Computed values

With r2SCAN on HSE06 geometries, we obtain for C on O's site next to interstitial H in monoclinic HfO2 (P21/c) (charge 0, spin 1/2, on the O site with 3 Hf at a mean 2.08 Å, about C1 symmetry, nucleus: H with 1 C at 1.10 Å and 1 Hf at 2.24 Å, part of the defect, 1.1 Å from the atom with the most spin) (remark: this charge is never the stable one) an isotropic ¹H HFCC a_iso of -38.4 MHz, a ¹H dipolar hyperfine coupling T (A∥ = a_iso + 2T) of -16.4 MHz and a spin density integrated over the atom's Voronoi cell of 0.060 electrons.